With PBEsol + defect scattering theory, we obtain for an Ar substitutional (ArCu) in Cu (No. 225) a dilute-limit defect resistivity per at.% of 6.82 μΩ cm per at.%.
Calculations on the reaction [C5H7O2]* + HfCpCl3 → Cl* + [C5H7O2]Hf(C5H5)Cl2* (HfCpCl3 = trichloro(cyclopentadienyl)hafnium) at a full inhibitor layer of acetylacetone (enol) (bound by Hacac → C5H7O2* + ½ H2; 2.7 per nm²) on bare (110) face of tungsten (1.48 nm² cell) with optB88-vdW//r2SCAN+rVV10 (remark: not checked against measurements) yield a reaction energy from the separated reactants to the adsorbed products of 0.06 eV.
With r²SCAN, we obtain for Si-for-Ta substitution in amorphous Ta50Si20N30 (mean over sites) (remark: not checked against measurements; a learned potential made the glass; some hops end in hardly any well; sites were chosen for an easy hop of the host's atom) a ΔE‡ for the hop into a neighboring Ta vacancy of 0.76 eV.
Calculations on gaseous MoO2(OH)2 (name: dihydroxodioxomolybdenum) with ωB97M-V//ωB97X-D3(BJ) yield a Mo(4d) character of the attached electron's orbital at the anion's equilibrium geometry of 64 %, an O(2p) character of the attached electron's orbital at the anion's equilibrium geometry of 23 %, a Mo(5s) character of the attached electron's orbital at the anion's equilibrium geometry of 5 %, an excess-electron orbital weight outside the occupied free-atom shells (relaxed anion) of 5 % and a √⟨r²⟩ of the excess-electron orbital at the anion's equilibrium structure of 1.5 Å.
Calculations on (Al, W) co-doped monoclinic Hf0.5Zr0.5O2 (P21/c) with 12.5% Al and 6.25% W on the cation sites (stress-free, one quasi-random Hf13Zr13Al4W2O64 cell) with HSE06 (remark: not checked against measurements) yield a mean high-frequency relative permittivity of 4.35.
Calculations on the Σ75 (7-51)[11-2] symmetric tilt grain boundary in rock-salt TaC with r²SCAN (remark: not checked against measurements) yield a bulk W_sep on the GB planes of 6.43 J m-2.
Calculations on the gas-phase reaction HfCl4 + Si(OSiH3)3 → HfCl3 + SiCl(OSiH3)3 (second reactant: a molecular model of an E′ centre, which is a threefold Si with an unpaired electron; surface modeled: silica) with CCSD(T)//ωB97X-D3(BJ) (remark: not checked against measurements; strong spin-orbit coupling is left out) yield an enthalpy change of the reaction at 298 K of 1.5 kJ mol⁻¹.
With HSE06, we obtain for a Li–vacancy defect pair (LiGa–VN) in α-GaN (net spin 1 μB at charge 0 and 0 μB at charge -1, in a metastable form at charge -1) (remark: one charge is never the lowest (negative U); such barriers missed their lab check, and real ones can be far lower) a classical electron trapping barrier from configuration-coordinate potential energy curves, defect charge 0 before capture of 0.23 eV, a Marcus electron-capture barrier, q = 0 of 0.28 eV and a Marcus barrier for hole capture in charge state -1 of 0.02 eV.